Electrons in vacancy-ordered double perovskite Rb2SnBr6 (Fm-3m) was studied in HSE06 + spin-orbit coupling, where its Seebeck coefficient S at T = 900 K and doping concentration 1e+18 cm⁻³ equals -498 μV K⁻¹, its Seebeck coefficient S at T = 900 K and doping concentration 1e+19 cm⁻³ equals -303 μV K⁻¹ and its Seebeck coefficient S at T = 900 K and doping concentration 1e+20 cm⁻³ equals -130 μV K⁻¹.

Electrons in pyrochlore Lu2Ge2O7 (Fd-3m) was studied in HSE06 + spin-orbit coupling, where its Seebeck coefficient S at T = 900 K and doping concentration 1e+18 cm⁻³ equals -493 μV K⁻¹, its Seebeck coefficient S at T = 900 K and doping concentration 1e+19 cm⁻³ equals -298 μV K⁻¹ and its Seebeck coefficient S at T = 900 K and doping concentration 1e+20 cm⁻³ equals -125 μV K⁻¹.